Formula & Space group & Case & Method & Remark & ¹⁴N isotropic hyperfine coupling constant [MHz] & Dipolar hyperfine coupling T of ¹⁴N (A∥ = A_iso + 2T) [MHz] & ¹⁴N nuclear quadrupole coupling constant [MHz] & N↑ − N↓ in the atom's Voronoi cell [electrons] \\
\hline
wurtzite aluminum nitride & P6₃mc, no. 186 & carbon substituting for nitrogen adjacent to magnesium substituting for aluminum (C_N–Mg_Al), charge 0, spin 1, about Cs symmetry, nucleus: N with 4 Al at 1.87 to 1.92 Å, 3.11 Å from the atom with the most spin, mean of 2 alike & DD-PBE0 on HSE06 geometries & the ground state is unsure & 1.97 & 1.83 & 0.44 & 0.062 \\
h-boron nitride & - & carbon substituting for boron adjacent to antisite nitrogen on the boron sublattice (C_B–N_B), at the measured lattice, charge 0, spin 1/2, about C1 symmetry, nucleus: N with 2 N at 1.40 to 1.41 Å, part of the defect and with the most spin & DD-PBE0 on HSE06 geometries & - & 43.0 & 41.1 & 4.51 & 0.674 \\